DFT results

We ran r²SCAN with semicore states on a Zn atom (bonded to 3 O at 1.86 to 1.99 Å) in a-GaZnO (Ga:Zn = 1:1) (pristine structure from quench run 5) (remark: such values missed their lab check; a learned potential made the glass) and found that its electric quadrupole interaction constant C_Q(⁶⁷Zn) is 42.8 MHz. When a Zn atom (bonded to 4 O; 3.25 Å from the defect) at an O vacancy holding one H (charge +1; as H on metal; the missing O was bonded to 3 In and 1 Zn; nearest metals In at 2.2 Å, In at 2.5 Å, Zn at 2.5 Å, In at 2.5 Å and In at 3.0 Å) in a-InGaZnO (In:Ga:Zn = 1:3:6) is calculated with LAK on r²SCAN geometries (remark: such values missed their lab check; a learned potential made the glass), the electric quadrupole interaction constant C_Q(⁶⁷Zn) is 21.1 MHz.